DFT results

With DFT (r2SCAN), we obtain for NiLa$_3$ (space group P2$_1$/m) a number of electrons in occupied 5d states per La atom of 2.3, a centre of gravity of the occupied La 5d states with respect to the Fermi energy of -1.29 eV, a number of electrons in occupied 4f states per La atom of 0.1, a centre of gravity of the occupied La 4f states with respect to the Fermi energy of -1.14 eV, a number of electrons in occupied 3d states per Ni atom of 8.8 and a centre of gravity of the occupied Ni 3d states with respect to the Fermi energy of -2.10 eV.

Calculations on C17H13BrClNO (space group P-1) with r2SCAN+rVV10 yield a chlorine electric field gradient (V$_{zz}$) of 34.8 ×10²¹ V/m², a η$_Q$(Cl) of 0.07, a modulus of the chlorine nuclear quadrupole coupling e²Qq/h of 68.7 MHz and a highest Cl NQR frequency of 34.4 MHz.